compound & space group & case & method & remark & result \\
\hline
Hf2ZrS4Te2 & #156 & - & rVV10 & - & lowest optical phonon at the zone centre (negative if imaginary) 18.21 cm⁻¹ \\
Sr2Al7GaS14 & P1 & - & r2SCAN meta-GGA & - & formation energy -1.45 eV/atom \\
TaW2Mo2 & #139 & - & MACE-MPA-0 (machine-learned potential) & - & volume 16.3 Å³/atom \\
Sr3STe2 & #164 & at the lattice parameters of Ba3STe2 & r2SCAN meta-GGA & - & mean distance to the nearest neighbour 3.393 Å; mean distance from the Sr site to its 6 nearest neighbours 3.424 Å \\
BeCuGaS3 & #8 & - & HSE06 hybrid DFT & - & lowest optical phonon at the zone centre (negative if imaginary) 89.38 cm⁻¹ \\
Li2AgSn & #225 & at the lattice parameters of Rh2AgSn & r2SCAN meta-GGA & doubtful: two programs disagree under PBEsol & electron-phonon coupling constant λ 0.607 \\
AgYAl4 & #71 & - & HSEsol+SOC & - & density of states within about 0.2 eV of the Fermi level 0.350 states/eV per atom \\
chalcopyrite-type CuPN2 & - & under biaxial strain of -0.8% in the (110) plane & r2SCAN+D3(BJ) & without LO-TO splitting & highest zone-center phonon 1039 cm-1 \\